Computed values

compound; symmetry; system; method; remark; A_iso(⁵⁷Fe) [MHz]; ⁵⁷Fe dipolar hyperfine parameter A_dip (A∥ = A_iso + 2A_dip) [MHz]
wurtzite GaN; P6₃mc; Cd-Fe pair (Cd(Ga)–Fe(Ga)), charge -1, spin 5/2, about Cs symmetry, nucleus: Fe with 4 N at 1.90 to 1.99 Å, part of the defect and with the most spin; HSE06; "transition-metal guests' couplings missed their lab check; the orbital term is left out, and may be large"; -15.2; -0.21